iridium(IV) oxide, sheet, +0.5% in-plane biaxial strain | GGA-PBEsol | D(E) averaged from about 0.2 eV below to about 0.2 eV above EF: 0.849 states/eV per atom | E_strained − E_unstrained: 0.981 meV per atom | mean in-plane 2D stress (positive = tensile): 1.012 N/m
LuRu5 in No. 191 | GGA-PBEsol | D(E) averaged from about 0.2 eV below to about 0.2 eV above EF: 1.787 states/eV per atom | largest single-site spin moment (m_max): 0.000 μB
CoNiSi2 in No. 123 | r²SCAN | D(E) averaged from about 0.2 eV below to about 0.2 eV above EF: 0.481 states/eV per atom | average electron speed at the Fermi level: 4.163 10⁵ m/s
NbWN2Cl2 in No. 8, under biaxial strain of -1.2% in the (100) plane | vdW-DF-C09 | D(E) averaged from about 0.2 eV below to about 0.2 eV above EF: 0.312 states/eV per atom | E_strained − E_unstrained: 5.454 meV per atom | average in-plane normal stress (+ tensile, − compressive): -5.075 GPa
hcp copper in No. 194 | GGA-PBE | D(E) averaged from about 0.2 eV below to about 0.2 eV above EF: 0.336 states/eV per atom | average electron speed at the Fermi level: 9.841 10⁵ m/s
NbRuCuAl in No. 47, +2.4% biaxial strain parallel to (001), zero out-of-plane strain | GGA-PBEsol | D(E) averaged from about 0.2 eV below to about 0.2 eV above EF: 0.547 states/eV per atom | average electron speed at the Fermi level: 4.787 10⁵ m/s | E_strained − E_unstrained: 22.40 meV per atom
TaW in Cmmm | LAK | D(E) averaged from about 0.2 eV below to about 0.2 eV above EF: 0.768 states/eV per atom | average electron speed at the Fermi level: 6.010 10⁵ m/s
gamma''-iron mononitride, under biaxial strain of +1.5% in the (001) plane | r²SCAN | D(E) averaged from about 0.2 eV below to about 0.2 eV above EF: 0.560 states/eV per atom | average electron speed at the Fermi level: 3.993 10⁵ m/s | E_strained − E_unstrained: 4.112 meV per atom | average in-plane normal stress (+ tensile, − compressive): 4.458 GPa
ordered Ta0.5Nb0.5C in No. 166 | GGA-PBEsol | D(E) averaged from about 0.2 eV below to about 0.2 eV above EF: 0.336 states/eV per atom | average electron speed at the Fermi level: 7.686 10⁵ m/s
SbSe3 in No. 123, in the unit cell of AgSe3 | GGA-PBEsol | D(E) averaged from about 0.2 eV below to about 0.2 eV above EF: 0.488 states/eV per atom | average electron speed at the Fermi level: 11.96 10⁵ m/s
LaIn3 in No. 221 | PBE+D3 (remark: doubtful) | D(E) averaged from about 0.2 eV below to about 0.2 eV above EF: 0.568 states/eV per atom | average electron speed at the Fermi level: 4.660 10⁵ m/s
HfSnSe2Te2, sheet | GGA-PBEsol | D(E) averaged from about 0.2 eV below to about 0.2 eV above EF: 0.273 states/eV per atom